[HSE06+D3(BJ)] In2SiGeS6 in Cm: bulk elastic modulus = 39 GPa
[WC] La-Cu-In compound LaCu4In in F-43m: lowest zone-centre optic mode frequency (negative when imaginary) = 102.5 cm-1
[AK13] K3BrCl2F6 in C2/m: one-third of the trace of the high-frequency dielectric tensor = 1.956, long-wavelength index of refraction (isotropic average) = 1.399
[HISS] Mg6S5Te in Cm: calculated electronic band gap = 3.1 eV
[r2SCAN] TiMo2Co in Imm2: density of states within about 0.2 eV of the Fermi energy = 0.680 states/eV per atom, avg. Fermi velocity vF = 4.001 10⁵ m/s, spin polarization near the Fermi level = 6.21 %, max. atomic spin moment ms = 1.678 Bohr magnetons
[HSE06] TiV3NiZn in I4/mmm: volume per atom = 13 Å³/atom
[r2SCAN] NbZr2CN2 in Imm2, fixed HfZr2CN2 cell: ⟨dNN⟩ = 2.263 Å, ⟨d⟩ from the Nb site to its 6 NNs = 2.302 Å
[r2SCAN+rVV10] Rh-Cu-Ti compound Rh2CuTi3 in Cmmm, fixed Rh2CuAl3 cell: density of states within about 0.2 eV of the Fermi energy = 0.699 states/eV per atom